First-principles data

Formula & System & Method & Remark & Principal ³¹P hyperfine value (smallest in size) [MHz] & Principal ³¹P hyperfine value (middle in size) [MHz] & Principal ³¹P hyperfine value (largest in size) [MHz] \\
\hline
ZB indium monophosphide & phosphorus vacancy complexed with a tin dopant on an indium site (VP–SnIn), charge +1, spin 1/2, about Cs symmetry, nucleus: P with 3 In at 2.56 to 2.57 Å and 1 Sn at 2.61 Å, 4.91 Å from the atom with the most spin, mean of 2 alike & hybrid DFT (HSE06) & this charge is never the stable one; the isotropic part lacks core polarization & 107 & 108 & 153 \\